Simulation summary

According to r2SCAN with semicore states, an O atom (bonded to 3 In at 2.05 to 2.10 Å) in amorphous phase of InGaZnO<sub>4</sub> (270 K/ps quench) (defect-free, quenched sample 1) (remark: such values missed their lab check; a learned potential made the glass) has a ¹⁷O quadrupolar coupling constant C_Q of 4.13 MHz.